At the HSE level, the HfN5NbZr3 (110) surface (I4mm) (6.8-Å-thick slab) (remark: doubtful: it includes the strain energy of another functional's geometry) shows a surface energy γ of 1.50 J/m2.
At the PET-OMat-S (machine-learned potential) level, the (100) surface of Cs2AuMnBr6 (I4/mmm) (15.4 Å film) shows a surface energy γ of 0.05 J/m2.
According to HSE, the AuHfPt2 (110) surface (P4/mmm) (4.9-Å-thick slab) (remark: doubtful: it includes the strain energy of another functional's geometry) has a surface energy γ of 1.36 J/m2.
According to GGA-PBEsol, the PdPt2Zn3Zr3 (10-10) surface (P-62m) (6.2-Å-thick slab) has a surface energy γ of 2.19 J/m2.
At the HISS level, the O3Te (10-10) surface (R-3c) (5.7-Å-thick slab) (remark: doubtful: it includes the strain energy of another functional's geometry) shows a surface energy γ of 1.48 J/m2.
At the HSE level, the Au4InSi (100) surface (P-1) (8.9-Å-thick slab) (remark: doubtful: it includes the strain energy of another functional's geometry) shows a surface energy γ of 0.69 J/m2.
According to HSE12s, the (110) surface of TaTcIrAl (F-43m) (8.7 Å film) (remark: doubtful: it includes the strain energy of another functional's geometry) has a surface energy γ of 3.23 J/m2.
At the GGA-PBEsol level, the CdMgS3Zn (10-10) surface (P63mc) (6.9-Å-thick slab) shows a surface energy γ of 0.73 J/m2.
According to PET-OMAD-S (machine-learned potential), the TiW3 (110) surface (Fm-3m) (11.1-Å-thick slab) has a surface energy γ of 3.05 J/m2.
According to MACE-MPA-0 (machine-learned potential), the HfIn3Sc2 (110) surface (P4/mmm) (6.7-Å-thick slab) has a surface energy γ of 1.07 J/m2.
According to r²SCAN, the FeLaSn3 (100) surface (I4mm) (9.3-Å-thick slab) (remark: doubtful: it includes the strain energy of another functional's geometry) has a surface energy γ of 0.56 J/m2.
At the HISS+SOC level, the (010) surface of Rb2CdSbH (P21/m) (7.1 Å film) (remark: doubtful: it includes the strain energy of another functional's geometry) shows a surface energy γ of 0.29 J/m2.
According to r²SCAN, the (100) surface of LaRuNiAs2 (P4/nmm) (8.5 Å film) has a surface energy γ of 1.27 J/m2.
According to GGA-PBEsol, the AsPdRh (10-10) surface (P-62m) (11.1-Å-thick slab) has a surface energy γ of 1.60 J/m2.
At the HISS level, the Se4Ti3 (110) surface (C2/m) (13.3-Å-thick slab) (remark: doubtful: it includes the strain energy of another functional's geometry) shows a surface energy γ of 0.64 J/m2.
According to LDA, the Al2Ca3Si2 (100) surface (Immm) (10.2-Å-thick slab) (remark: doubtful: it includes the strain energy of another functional's geometry) has a surface energy γ of 1.31 J/m2.
At the PET-OMat-S (machine-learned potential) level, the (110) surface of PdCd (P4/mmm) (8.5 Å film) shows a surface energy γ of 0.93 J/m2.
At the GGA-PBEsol level, the CoNiPtSi3 (11-20) surface (R3m) (3.7-Å-thick slab) (remark: doubtful: the cells may differ in a second way, such as a distortion that only some of them made, so their differences needn't come from the stated change) shows a surface energy γ of 1.73 J/m2.
According to HSE, the CaClCs2I3 (010) surface (Immm) (12.1-Å-thick slab) has a surface energy γ of 0.11 J/m2.
According to r²SCAN, the Cd2P2Ra (100) surface (I4/mmm) (8.5-Å-thick slab) has a surface energy γ of 0.77 J/m2.
At the r²SCAN level, the Mo4Ta5V (110) surface (P4/mmm) (9.0-Å-thick slab) shows a surface energy γ of 2.77 J/m2.
At the r²SCAN level, the FePd3 (100) surface (I4/mmm) (5.8-Å-thick slab) shows a surface energy γ of 1.83 J/m2.
At the MACE-MPA-0 (machine-learned potential) level, the MgS3Y2 (110) surface (I4/mmm) (10.7-Å-thick slab) shows a surface energy γ of 0.45 J/m2.
According to SevenNet-0 (machine-learned potential), the K2Pd3Se4 (110) surface (Fmmm) (5.5-Å-thick slab) has a surface energy γ of 0.38 J/m2.
According to OFR2, the (110) surface of Hf2VC3 (I4/mmm) (9.0 Å film) (remark: doubtful: it includes the strain energy of another functional's geometry) has a surface energy γ of 1.49 J/m2.
According to optB86b-vdW, the Pu (010) surface (Fddd) (9.7-Å-thick slab) (remark: doubtful: it includes the strain energy of another functional's geometry) has a surface energy γ of 2.48 J/m2.
According to HSE, the Ba2Bi2Zn (100) surface (Cmc21) (9.7-Å-thick slab) (remark: doubtful: it includes the strain energy of another functional's geometry) has a surface energy γ of 0.57 J/m2.
According to HSE, the (110) surface of Y4Sc3 (I4/mmm) (12.1 Å film) (remark: doubtful: it includes the strain energy of another functional's geometry) has a surface energy γ of 1.02 J/m2.
According to r2SCAN+SOC, the L12 Rh3Ti (111) surface (11.0-Å-thick slab) has a surface energy γ of 2.33 J/m2.
According to r2SCAN+D3(BJ)-ATM, the Cd2Se5Zn3 (100) surface (I-4m2) (8.2-Å-thick slab) (remark: doubtful: it includes the strain energy of another functional's geometry) has a surface energy γ of 0.48 J/m2.
According to r2SCAN+rVV10, the (100) surface of Ca2MgNi2 (Immm) (12.4 Å film) has a surface energy γ of 1.09 J/m2.
According to PET-OMat-S (machine-learned potential), the (010) surface of Rh4NiZn (C2/m) (3.9 Å film) has a surface energy γ of 2.28 J/m2.